{"formula": "ordered Sn0.6Ge0.4S2", "sg": "P-3m1", "case": "-1.6% biaxial strain in the (0001) plane", "xc": "rev-vdW-DF2", "strain energy per atom [meV/atom]": 5.153, "direction-averaged in-plane stress σ_ip (positive for tension) [GPa]": -2.433}
{"formula": "HfCu3SeS3", "sg": "R3m", "xc": "r2SCAN+SOC", "cell volume per atom [A^3/atom]": 21.6}